Compound; Symmetry; System; Theory; Heat of solution of palladium on the tantalum sublattice [eV]; Heat of solution of palladium on the tantalum sublattice at the solubility limit [eV]; ΔV per Pd-for-Ta substitution [Å³]
Ta4CN; No. 12; isolated Pd impurity; DFT (r2SCAN); 1.17; 1.68; 0.6